First-principles data

Sb3GaSe2S2Te2, free-standing 2D crystal by BLYP (remark: doubtful) -> electron affinity (EA) 4.3 eV